First-principles data

bare monoclinic HfO2(-111), one impact of a neutral 25 eV F atom, incident along the normal, aimed at a point 0.1 Å from the highest Hf atom, on a line that passes 1.69 Å from O at the top and 0.10 Å from Hf 0.9 Å below the top, slab at 0 K, at the moment of the greatest force on the projectile
functional: r2SCAN molecular dynamics
remark: the pseudopotentials make the closest collision's repulsion too high; one trajectory, not a mean
r_NN(projectile–Hf): 1.23 Å
depth of the projectile relative to the highest host atom (positive below, negative above): -0.31 Å